Calculated properties

PBEsol predicts that Ruddlesden-Popper Ca5Ti4O13 (stress-free) (remark: not checked against measurements) has a ΔE_f relative to 4 perovskite CaTiO₃ + 1 rocksalt CaO of 82.0 meV per formula unit.